Simulation summary

With LDA, we obtain for Ga2O3 (gallium sesquioxide) (R3m) an energy relative to the C2/m phase of 59.52 meV atom⁻¹.